- SiMe3(NHSiMe3) adsorbed on bare monoclinic HfO2(001), coverage 0.95 per nm², reacted: split into SiC3H10N (on Hf) and SiC3H9 (on O), 1 Si-N bond opened: rev-vdW-DF2//r2SCAN+rVV10 (remark: not checked against measurements; the surface is metastable, as it has a lower form; other products may be lower) ΔE_ads, reactive, from the gas phase (exothermic < 0) -2.47 eV